DFT results

Crystal	Symmetry	System	Method	Remark	Initial-state B 1s binding-energy shift from the perfect crystal (one atom 3.5 Å from the defect's centre) [eV]	Initial-state B 1s binding-energy shift from the perfect crystal (one atom 3.7 Å from the defect's centre) [eV]	Initial-state B 1s binding-energy shift from the perfect crystal (one atom 4.2 Å from the defect's centre) [eV]
h-BN	P63/mmc	O on N's site next to O on N's site, at the measured lattice, charge 0	r2SCAN	such values missed their lab check, which had only other elements	-0.03	0.03	0.45